Calculated properties

Within PBE+D3, the (110) tetragonal GeO4Sn surface (I41md) (4.7 Å slab) is found to have an ionisation energy of 8.1 eV.
The (10-10) surface of AuCuSn2 (P-3m1) (7.3 Å film) was studied in DFT (PBEsol), where its γ_surf equals 0.9 J m-2.